Ti3Ir2Au2 [I4/mmm]
functional: r²SCAN
remark: the magnetic order is undecided
largest atom-resolved magnetic moment: 0.59 μ_B
magnetic polarization J: 0.15 T
absolute spin polarisation at the Fermi level: 14 %
magnetic energy difference ΔE = E_other − E_FM (lowest-energy other order): 4 meV per magnetic atom

Pt4Ge [Cmmm]
functional: r²SCAN
E_f: -0.24 eV atom⁻¹

Li2VF6 [C2/m]
functional: r²SCAN
atomic volume: 10.7 A^3/atom

Ni3Ga2Sn [P-6m2], interstitial C atom
functional: r²SCAN
C–host binding energy for a single guest atom: -2.93 eV
volume occupied by a single inserted C atom: 15.9 Å^3
change in total magnetic moment of the cell on adding one C atom: 0.00 μ_B

ErNi2B2 [C2/c], (110) surface, NM calculation
functional: r²SCAN
electron work function: 2.86 eV

TiGe [Pnma], (110) surface
functional: GGA-PBEsol
electron work function: 4.08 eV

TiNbO3(PO4) [Pc]
functional: HSE
theoretical band gap: 3.78 eV

DyGeSe3 [R-3], neutral missing Se atom, μ_Se at the Se-rich limit
functional: HSE06+D3
ΔE_f: 2.67 eV

NdBi2CuO4Cl2 [I-4m2], (001) surface, slab: large
functional: the study of adsorption in HSE06+D4 (starting from r2SCAN's structures)
E_ads of CO (HSE06+D4): -0.87 eV

InTi4NbO4Te2 [P4/mmm]
functional: GGA-PBEsol
total magnetic moment per atom: 0.00 μ_B/atom

MgTaCN [P4/mmm]
functional: r²SCAN
atomic volume: 10.6 A^3/atom

Na3AlO2 [P-3m1]
functional: r²SCAN
total magnetic moment per atom: 0.00 μ_B/atom

Y2Re3Ir [R-3m]
functional: r²SCAN
atomic volume: 18.4 A^3/atom

Th2TiN4 [Cmce]
functional: r²SCAN
bulk modulus B: 205 GPa

Na2MgSiTe4 [I-4]
functional: HSE
E_f: -0.72 eV atom⁻¹

anti-CdI2-type Ti2O
functional: GGA-PBEsol
total magnetic moment per atom: 0.00 μ_B/atom